Simulation summary

- manganese selenide in P6_3/mmc, hexagonal: r2SCAN meta-GGA density 5.60 g/cc, decomposition energy (negative if stable) 27 meV atom⁻¹, atomization energy per atom 3.79 eV atom⁻¹; vs lab value: MnSe (Fm-3m): cohesive energy 680 kJ/mol (heats of formation); MnSe (cubic, Fm-3m): density 5.45 g/cm³ (298 K)
- CaHf3S6 in C2/m, monoclinic: r2SCAN+rVV10 density 5.76 g/cc, decomposition energy (negative if stable) -1 meV atom⁻¹, atomization energy per atom 6.01 eV atom⁻¹, density of states at the Fermi energy 0.33 per eV per atom
- FeF5 in I4/m, tetragonal: r2SCAN+U density 3.20 g/cc, density of states at the Fermi energy 0.747 per eV per atom
- RbLuF4 in Cmcm: r2SCAN meta-GGA density 4.65 g/cc, decomposition energy (negative if stable) 51 meV atom⁻¹, atomization energy per atom 5.34 eV atom⁻¹
- Hf4Ta8BiSb2As in Pmm2, orthorhombic: DFT (PBEsol) density 14.48 g/cc, decomposition energy (negative if stable) 49 meV atom⁻¹, density of states at the Fermi energy 0.45 per eV per atom
- Hf2Ir in Fd-3m, cubic: r2SCAN meta-GGA density 15.51 g/cc, decomposition energy (negative if stable) 43 meV atom⁻¹, atomization energy per atom 7.39 eV atom⁻¹, density of states at the Fermi energy 0.87 per eV per atom
- CHB in P4/nmm: r2SCAN+rVV10 density 1.92 g/cc, decomposition energy (negative if stable) 179 meV atom⁻¹, atomization energy per atom 5.43 eV atom⁻¹
- SmTaO4 in P2/c: r2SCAN meta-GGA density 8.52 g/cc, decomposition energy (negative if stable) -69 meV atom⁻¹; vs lab value: SmTaO4 (C2/c): density 8.55 g/cm³ (X-ray diffraction)
- TiO(SeO3) in Pc, monoclinic: r2SCAN+rVV10 density 4.10 g/cc, decomposition energy (negative if stable) 74 meV atom⁻¹, atomization energy per atom 5.20 eV atom⁻¹
- Ag6GeO4(SO4) in I4_1/amd, tetragonal: r2SCAN meta-GGA density 6.55 g/cc, decomposition energy (negative if stable) -15 meV atom⁻¹, atomization energy per atom 3.78 eV atom⁻¹, density of states at the Fermi energy 0.02 per eV per atom
- PbBiMnO4 in Pbam, orthorhombic: r2SCAN meta-GGA density 7.82 g/cc, decomposition energy (negative if stable) 36 meV atom⁻¹, atomization energy per atom 4.36 eV atom⁻¹
- naquite (iron monosilicide): r2SCAN meta-GGA density 6.35 g/cc, atomization energy per atom 4.94 eV atom⁻¹, density of states at the Fermi energy 0.327 per eV per atom; vs lab value: density 6.162 g/cm³ (X-ray)
- KTlPb in P4/nmm, tetragonal: r2SCAN meta-GGA density 6.83 g/cc, decomposition energy (negative if stable) 22 meV atom⁻¹, atomization energy per atom 2.14 eV atom⁻¹, density of states at the Fermi energy 0.27 per eV per atom
- α-PtO2 in P-3m1: rev-vdW-DF2 density 10.67 g/cc, decomposition energy (negative if stable) 48 meV atom⁻¹; vs lab value: density 10.2 g/cm³
- In4SCl3 in Pm-3m, cubic: r2SCAN+rVV10 density 4.38 g/cc, atomization energy per atom 2.92 eV atom⁻¹, density of states at the Fermi energy 0.307 per eV per atom
- TaWCN in Pmm2, orthorhombic: r2SCAN meta-GGA density 15.29 g/cc, decomposition energy (negative if stable) 46 meV atom⁻¹, atomization energy per atom 7.80 eV atom⁻¹, density of states at the Fermi energy 0.07 per eV per atom
- Ho8Th in I4/mmm, tetragonal: r2SCAN meta-GGA density 9.11 g/cc, density of states at the Fermi energy 1.41 per eV per atom
- BaZnP2Se6 in P2_1, monoclinic: DFT (PBEsol) density 4.41 g/cc, decomposition energy (negative if stable) 55 meV atom⁻¹
- Tl2PbBi2 in I4mm, tetragonal: r2SCAN+rVV10 density 11.17 g/cc, decomposition energy (negative if stable) 60 meV atom⁻¹, atomization energy per atom 2.56 eV atom⁻¹, density of states at the Fermi energy 0.50 per eV per atom
- MgSi2B2 in P-3m1, trigonal: r2SCAN+rVV10 density 2.78 g/cc, decomposition energy (negative if stable) 453 meV atom⁻¹, atomization energy per atom 4.47 eV atom⁻¹, density of states at the Fermi energy 0.27 per eV per atom
- MgAl3GeN5 in P21: DFT (PBEsol) density 3.76 g/cc, decomposition energy (negative if stable) 11 meV atom⁻¹
- AcN in Fm-3m: r2SCAN meta-GGA density 9.44 g/cc, decomposition energy (negative if stable) 5 meV atom⁻¹, atomization energy per atom 5.44 eV atom⁻¹
- Li2Y6N7 in R-3m, rhombohedral: r2SCAN meta-GGA density 5.24 g/cc, decomposition energy (negative if stable) 53 meV atom⁻¹, atomization energy per atom 5.69 eV atom⁻¹, density of states at the Fermi energy 0.39 per eV per atom
- TiV4Al2C3 in R-3m: r2SCAN meta-GGA density 4.92 g/cc, decomposition energy (negative if stable) 3 meV atom⁻¹, atomization energy per atom 6.01 eV atom⁻¹, density of states at the Fermi energy 0.44 per eV per atom
- La7Mg2N8 in R-3m, rhombohedral: r2SCAN meta-GGA density 6.26 g/cc, decomposition energy (negative if stable) 181 meV atom⁻¹, atomization energy per atom 5.29 eV atom⁻¹, density of states at the Fermi energy 0.14 per eV per atom
- Ta3BC2 in P-3m1, trigonal: r2SCAN meta-GGA density 14.01 g/cc, decomposition energy (negative if stable) 67 meV atom⁻¹, atomization energy per atom 8.23 eV atom⁻¹, density of states at the Fermi energy 0.30 per eV per atom
- Mg4Cu3AgSb4 in I-4c2, tetragonal: r2SCAN+rVV10 density 6.10 g/cc, decomposition energy (negative if stable) 55 meV atom⁻¹, atomization energy per atom 3.09 eV atom⁻¹
- K2SbAsS4 in Pc, monoclinic: r2SCAN meta-GGA density 2.85 g/cc, decomposition energy (negative if stable) 22 meV atom⁻¹, atomization energy per atom 3.17 eV atom⁻¹
- ZrTaB4 in Immm: r2SCAN meta-GGA density 9.05 g/cc, decomposition energy (negative if stable) 26 meV atom⁻¹, atomization energy per atom 7.28 eV atom⁻¹, density of states at the Fermi energy 0.22 per eV per atom
- YNi4P2 in P42/mnm: r2SCAN meta-GGA density 7.19 g/cc, decomposition energy (negative if stable) 9 meV atom⁻¹, atomization energy per atom 5.06 eV atom⁻¹, density of states at the Fermi energy 0.70 per eV per atom
- LiGaGe6 in P6_1, hexagonal: r2SCAN+rVV10 density 4.85 g/cc, decomposition energy (negative if stable) 60 meV atom⁻¹, atomization energy per atom 3.69 eV atom⁻¹
- Cs5NiO4 in P2_1/c, monoclinic: r2SCAN+U density 4.48 g/cc, decomposition energy (negative if stable) 43 meV atom⁻¹